First-principles data

r²SCAN predicts that Cd2Hg2S2SeTe (Amm2) has a ΔH$_f$ of -0.44 eV atom⁻¹. r²SCAN+rVV10 predicts that InAgTeSe (P2$_1$) (remark: doubtful: it includes the strain energy of another functional's geometry) has a ΔH$_f$ of -0.36 eV atom⁻¹.